Calculations on randomly distributed Rh_Cu substitutional defects in copper [Fm-3m, #225] (2.9 per 100 lattice sites, atoms at rest, averaged over directions) with LDA + Kubo-Greenwood on PBEsol geometries yield a residual resistivity ρ0 of 9.7 μΩ·cm and a ratio of residual resistivity ρ0 to defect content of 3.4 μΩ cm per % of sites.